formula; symmetry; system; method; remark; result
rhombohedral Ir1 Ni3 Pt3; R-3; (10-11)-oriented surface, 11.0 Å thick layer; GGA-PBEsol; -; work function 5.40 eV
orthorhombic Au1 Cu5; Cmmm; neutral Au monovacancy (VAu), gold-rich, 36 atoms/cell; rev-vdW-DF2; doubtful: it includes the strain energy of another functional's geometry; energy of formation 1.26 eV
cubic F6 Rb3 Sc1; Fm-3m; -; GGA-PBEsol; -; E_form -3.28 eV/atom
cubic Au4 Ba1 Bi1; F-43m; Pt substituting for Au (PtAu), 1-in-16 replacement; optPBE-vdW; doubtful: it includes the strain energy of another functional's geometry; energy of substitution 0.22 eV
TaVWSi6; Fmm2; (010) surface, 7.9 Å film; PET-MAD-S 1.6 (machine-learned potential); -; surface formation energy 2.04 J m⁻²
Cd2HgO3; Imm2; (010) surface, 16.2 Å film; HISS+SOC; -; calculated Eg 1.30 eV
trigonal Ba2 S3 Sr1; P-3m1; (10-10)-oriented surface, 11.4 Å thick layer; GGA-PBEsol; -; ionization potential 3.73 eV
tetragonal Ni4 P2 Ti1; P4₂/mnm; (001)-oriented surface, 3.5 Å thick layer; r2SCAN+rVV10; -; calculated Eg 0.00 eV